DFT results

| Formula | Functional | Molecular dipole [D] | Energy of the highest occupied molecular orbital [eV] | Calculated HOMO–LUMO gap [eV] | Zero-point energy (ZPE) [kJ mol⁻¹] | S⦵(298 K) [J/(mol K)] | Harmonic frequency of the strongest IR band [cm-1] |
|---|---|---|---|---|---|---|---|
| gaseous SnMe3(OMe) | PBE0-D3(BJ) | 2.01 | -7.00 | 6.55 | 391.0 | 450 | 1125 |